First-principles data

TaNb2WTe8 (space group Imm2) / rVV10 / DOS within ~0.4 eV of E$_F$: 0.676 states/eV per atom
Ag1 Se3 Sn2 (space group Immm), -2% (001) biaxial strain / TPSS / DOS within ~0.2 eV of E$_F$: 0.337 states/eV per atom
ScHf4Fe5 (space group P4/mmm) / TPSS / DOS within ~0.2 eV of E$_F$: 0.290 states/eV per atom
Lu2ScInN (space group P4/mmm) / r2SCAN meta-GGA / bulk modulus: 105 GPa